Computed values

Q: What does r²SCAN give for monoclinic PtVB5P6O26 in P2?
A: The V/N is 11.4 Å3/atom.

Task: estimate the r²SCAN result for tetragonal WFe2B2 in P4/mbm.
Answer: K0 262 GPa

Q: What does r²SCAN give for rhombohedral GdB3O6 in R3c?
A: The theoretical density is 4.20 g/cm3 and the E_coh per atom is 6.83 eV atom⁻¹.

Q: What does Boltzmann equation in PET-MAD, on a structure that the potential relaxed and DFT didn't give for tetragonal HgZnSnTe2Se2 in P-421m (temperature: 300)?
A: The relative coherence contribution to the lattice thermal conductivity at 300 K (BTE, machine-learned potential) is 5.87 %, the fraction of the scattering of heat-carrying phonons arising from four-phonon (4ph) processes at 300 K in a Boltzmann transport calculation with a machine learning interatomic potential (MLIP) is 13.8 %, the Λ at κ_cum/κL = 0.5 (MLP-based phonon BTE, 300 K) is 36.0 nm, the lattice thermal conductivity κa at 300 K (Boltzmann transport, ML potential) is 1.32 W m⁻¹ K⁻¹, the κ_lat along the b axis at 300 K from the phonon Boltzmann equation with a machine-learned potential is 1.32 W m⁻¹ K⁻¹ and the lattice thermal conductivity along the c axis at 300 K (BTE, MLIP) is 1.08 W m⁻¹ K⁻¹.

Task: estimate the r²SCAN result for orthorhombic Ba2Hg(BO3)2(001) in Aea2 (remark: may be polar).
Answer: γ_surf 0.54 J/m²

Task: estimate the r2SCAN+rVV10 result for tetragonal ZnInN2 in I-42d.
Answer: theoretical density 6.42 g/cm3, E_coh per atom 3.27 eV atom⁻¹ and total DOS at the Fermi energy 0.607 per eV per atom

Task: estimate the PBEsol result for TlBi2 in P6/mmm.
Answer: K0 48 GPa

Q: What does r²SCAN give for tetragonal Tl2Pd5Se6 in P42/mnm?
A: The theoretical density is 7.26 g/cm3, the E_compound − E_competing phases is 48 meV per atom, the E_coh per atom is 3.45 eV atom⁻¹ and the total DOS at the Fermi energy is 0.05 per eV per atom.

Task: estimate the r²SCAN result for orthorhombic YNiBeB in P212121.
Answer: net spin moment 0.00 μ_B/atom

Task: estimate the r²SCAN result for rhombohedral Mg2MnTi3O8 in R3m.
Answer: formation enthalpy -3.00 eV atom⁻¹

Task: estimate the r2SCAN+U result for tetragonal Na2NiO2 in I4/mmm.
Answer: K0 51 GPa

Task: estimate the AMSET (on r2SCAN's bands) result for PbSn5O12 in Cmmm (wavelength: 380, thickness: 2000, diameter: 50, bias: 3, gap: HSE06, bands: semilocal).
Answer: μn (photodiode) 295.3 cm²/Vs and μp in the photodiode 12.7 cm²/Vs

Q: What does HSE06 give for orthorhombic PbBiO2I in Cmcm?
A: The net spin moment is 0.00 μ_B/atom.

Q: What does rev-vdW-DF2 give for monoclinic SrPb2BiAuS5 in Cm?
A: The net spin moment is 0.00 μ_B/atom.

Task: estimate the r²SCAN result for rhombohedral MnCo4(01-15) in R-3m.
Answer: work function 4.77 eV

Task: estimate the HSE06 result for Ba2ErPaO6 in C2/m (remark: 4f levels left out).
Answer: calculated min. direct gap 5.48 eV and bandgap calculated with spin–orbit coupling (SOC) 5.10 eV

Task: estimate the r2SCAN+rVV10 result for tetragonal ZnGaAl2 in P4/mmm.
Answer: transport spin polarization (negative if minority spins dominate) 0.00 %, root-mean-square Fermi speed ⟨v_F²⟩^(1/2) 16.06 10⁵ m/s, ħω_p (minimum over directions) 11.75 eV, resistivity × mean free path (ρλ) 5.9 10⁻¹⁶ Ω m², best-axis resistivity scaling figure of merit ρ0 × λ 5.6 10⁻¹⁶ Ω m² and worst-axis ρλ product 6.0 10⁻¹⁶ Ω m²

Task: estimate the Boltzmann equation in PET-OMat, on a structure that the potential relaxed and DFT didn't result for monoclinic Nd3Ni2Sb3O14 in C2 (temperature: 300) (remark: without scattering by spins).
Answer: MLIP-BTE ⟨κ_lat⟩ at 300 K 3.31 W m⁻¹ K⁻¹ and direction-averaged LTC in the isotopically pure limit at 300 K (MLP-based phonon BTE) 3.33 W m⁻¹ K⁻¹

Q: What does r²SCAN give for the (101) surface of NaTiPdAgBi2 in I212121?
A: The γ_surf is 0.62 J/m².

Task: estimate the r2SCANh result for monoclinic Ti4Ta2O13 in C2/c.
Answer: calculated min. direct gap 3.82 eV, bandgap calculated with spin–orbit coupling (SOC) 3.82 eV, theoretical density 6.19 g/cm3 and E_compound − E_competing phases 27 meV per atom

Task: estimate the r2SCAN+U result for CsCuO in I41/acd (temperature: 300).
Answer: phonon thermal conductivity in the c direction at 300 K from the BTE with r2SCAN+U force constants 0.61 W m⁻¹ K⁻¹

Task: estimate the r2SCAN+D4 result for orthorhombic AtBr in Cmc21.
Answer: theoretical density 5.56 g/cm3

Q: What does r²SCAN give for hexagonal LiNbO2 in P63/mmc (temperature: 300)?
A: The max. principal κL (300 K, BTE, r2SCAN) is 27.53 W m⁻¹ K⁻¹, the isotopically pure average lattice thermal conductivity at 300 K (r2SCAN, BTE) is 20.39 W m⁻¹ K⁻¹, the Γ_4ph/Γ_total of heat-carrying phonons at 300 K (r2SCAN, BTE) is 16.4 %, the r2SCAN BTE mean free path Λ50 at 50% thermal conductivity accumulation at 300 K is 21.9 nm, the r2SCAN-BTE κl ∥ a at 300 K is 27.53 W m⁻¹ K⁻¹ and the lattice contribution to the thermal conductivity along b at 300 K (Boltzmann transport, r2SCAN meta-GGA) is 27.53 W m⁻¹ K⁻¹.

Task: estimate the r²SCAN result for Cu4Zn5CoS10 in R3m.
Answer: V/N 18.5 Å3/atom

Task: estimate the r²SCAN result for tetragonal Hf2ReB2(301) in P4/mbm.
Answer: work function 3.91 eV

Q: What does r2SCAN+rVV10 give for the (110) surface of Nb2MoSb2AsTe4 in I-42m (remark: may be polar)?
A: The γ_surf is 1.06 J/m².

Task: estimate the r²SCAN result for trigonal Al2HfTi5N9H2 in P3m1.
Answer: V/N 9.8 Å3/atom

Task: estimate the r²SCAN result for triclinic Ca6Ta7N14(-231) in P-1.
Answer: γ_surf 0.96 J/m²

Task: estimate the anisotropic Eliashberg theory in r2SCAN result for NbTc2Ge in Fm-3m.
Answer: Tc (anisotropic Eliashberg, r2SCAN) 0.0 K

Q: What does r2SCAN+U give for monoclinic AlCr2V3O12 in C2/m?
A: The maximum magnetic moment on an individual atom is 2.29 μB, the saturation magnetization is 0.00 T and the energy advantage of parallel spin alignment over the best alternative arrangement is -1 meV per magnetic atom.

Q: What does r2SCAN+rVV10 give for rhombohedral CaGa2Si2As4 in R-3m?
A: The K0 is 47 GPa.

Q: What does r²SCAN give for the (112) surface of Sc2TcNi in P4/mmm (remark: perhaps lowered by a distortion)?
A: The γ_surf is 1.74 J/m².